Task: estimate the DFT (r2SCAN) result for a (112̄0)-oriented surface of GeNbRu in P6̄m2 (4.2 Å thick film) (remark: doubtful).
Answer: density of states within about 0.2 eV of the Fermi energy 0.808 states/eV per atom

Q: What does DFT (PBEsol) give for a (001)-oriented surface of IrNi₂ in I4/mmm (10.3 Å thick film)?
A: The density of states within about 0.2 eV of the Fermi energy is 1.740 states/eV per atom.

Task: estimate the r²SCAN+rVV10 result for Ni₂SnTe₂ in P6₃/mmc.
Answer: density of states within about 0.2 eV of the Fermi energy 0.601 states/eV per atom

Task: estimate the hybrid DFT (HSE06) result for a (101̄0)-oriented surface of AgScSn in P6₃mc (3.9 Å thick film).
Answer: density of states within about 0.2 eV of the Fermi energy 0.601 states/eV per atom

Task: estimate the DFT (r2SCAN) result for a (110)-oriented surface of Ag₄AlSc₅ in P4/mmm (4.8 Å thick film).
Answer: density of states within about 0.2 eV of the Fermi energy 1.133 states/eV per atom

Q: What does r²SCAN+rVV10 give for a (010)-oriented surface of CaIn₂Ni₂ in C2/m (8.0 Å thick film)?
A: The density of states within about 0.2 eV of the Fermi energy is 0.655 states/eV per atom.

Task: estimate the DFT (LDA) result for a (101)-oriented surface of MgTi in P4/nmm (8.2 Å thick film).
Answer: density of states within about 0.2 eV of the Fermi energy 0.992 states/eV per atom

Q: What does hybrid DFT (HSE06) give for a (100)-oriented film of GaHfV (ca. 9 Å thick, in the ordered crystal's own setting, outermost Ga sites occupied by Al)?
A: The density of states within about 0.2 eV of the Fermi energy is 0.622 states/eV per atom.

Q: What does DFT (PBEsol) give for a (101̄0)-oriented surface of NiSn in P6₃/mmc (13.6 Å thick film)?
A: The density of states within about 0.2 eV of the Fermi energy is 0.557 states/eV per atom.

Q: What does SOGGA give for a (100)-oriented surface of CoGe₃Pr in I4mm (4.2 Å thick film) (remark: doubtful)?
A: The density of states within about 0.2 eV of the Fermi energy is 1.820 states/eV per atom, the near-EF spin polarization is 67.47 % and the maximum local spin moment is 1.985 μ_B.

Task: estimate the DFT (r2SCAN) result for a (100)-oriented surface of Al₂CaCu₂ in P4/nmm (4.1 Å thick film) (remark: doubtful).
Answer: density of states within about 0.2 eV of the Fermi energy 0.541 states/eV per atom

Task: estimate the DFT (r2SCAN) result for Ga₄ScTi₂ in I4/mmm.
Answer: density of states within about 0.2 eV of the Fermi energy 0.700 states/eV per atom

Q: What does r²SCAN+rVV10 give for a (101̄0)-oriented surface of LaNiP₂Sc in P6₃mc (13.8 Å thick film)?
A: The density of states within about 0.2 eV of the Fermi energy is 0.390 states/eV per atom.

Q: What does hybrid DFT (HSE06) give for a (110)-oriented film of MoNb₈ (ca. 14 Å thick)?
A: The density of states within about 0.2 eV of the Fermi energy is 0.962 states/eV per atom.

Q: What does rMS-RPBEl give for a (100)-oriented surface of Au₂CaIn₂ in I4/mmm (8.6 Å thick film)?
A: The density of states within about 0.2 eV of the Fermi energy is 0.592 states/eV per atom.

Task: estimate the optB86b-vdW result for a (100)-oriented surface of Ni₄Sb₂Y in P4₂/mnm (3.7 Å thick film).
Answer: density of states within about 0.2 eV of the Fermi energy 1.366 states/eV per atom

Q: What does DFT (r2SCAN) give for a (100)-oriented surface of IrPtSi₂Y in P4/nmm (4.1 Å thick film)?
A: The density of states within about 0.2 eV of the Fermi energy is 0.743 states/eV per atom.

Q: What does HSE06+D3(BJ) give for a 2D slab of HfSTe₅Zr₂ in Cm (2L)?
A: The density of states within about 0.2 eV of the Fermi energy is 0.126 states/eV per atom.

Task: estimate the optPBE-vdW result for CoPt₂ in Cmcm.
Answer: density of states within about 0.2 eV of the Fermi energy 1.014 states/eV per atom, near-EF spin polarization -45.08 % and maximum local spin moment 1.868 μ_B

Task: estimate the DFT (PBEsol) result for a (110)-oriented surface of AgAuSn in F4̄3m (6.8 Å thick film).
Answer: density of states within about 0.2 eV of the Fermi energy 0.465 states/eV per atom

Q: What does DFT (r2SCAN) give for the (100) surface of Rh3Ga in Pmmn (4.4 Å film) (remark: doubtful)?
A: The density of states within about 0.2 eV of the Fermi energy is 0.950 states/eV per atom.

Q: What does r²SCAN+D3(BJ) give for ScHfIr2 in I4/mmm?
A: The density of states within about 0.2 eV of the Fermi energy is 0.415 states/eV per atom and the average electron speed at the Fermi level is 5.753 10⁵ m/s.

Task: estimate the DFT (r2SCAN) result for a (100)-oriented surface of FO₄Rb₃ in I4/mmm (8.1 Å thick film).
Answer: density of states within about 0.2 eV of the Fermi energy 1.545 states/eV per atom

Q: What does HSE12s give for a (110)-oriented surface of CoNi₂Pd in P4/mmm (7.3 Å thick film) (remark: doubtful: the cells may be in different spin or electronic states, so their differences needn't come from the stated change)?
A: The density of states within about 0.2 eV of the Fermi energy is 0.220 states/eV per atom, the near-EF spin polarization is 3.82 % and the maximum local spin moment is 2.441 μ_B.